Calculated properties

formula; symmetry; system; theory; result
MoRuGe; P-6m2; -; r²SCAN; "unit-cell edge length a 4.230 Å; lattice constant c 2.813 Å; mass density 10.27 g/cc; avg. NN distance rNN 2.566 Å"
Pb3CdS4; P4/mmm; P4/mmm site ordering; r²SCAN; "unit-cell edge length a 4.168 Å; lattice constant c 11.63 Å; mass density 7.088 g/cc; avg. NN distance rNN 2.792 Å"
Ba3SSe2; P-3m1; (11-20) in-plane biaxial strain of +2%; HSE06; "unit-cell edge length a 4.687 Å; lattice constant c 11.59 Å; mass density 4.615 g/cc; avg. NN distance rNN 3.275 Å; shortest Se–neighbor distance in the first coordination shell 3.312 Å; largest Se–ligand distance in the first coordination shell 3.362 Å"
ordered ZrI2Br0.5Cl0.5; Pm; 1.5 GPa; r2SCAN+D3(BJ); "unit-cell edge length a 6.902 Å; cell length b 6.374 Å; lattice constant c 6.883 Å; mass density 5.034 g/cc; avg. NN distance rNN 2.737 Å; shortest I–neighbor distance in the first coordination shell 2.863 Å"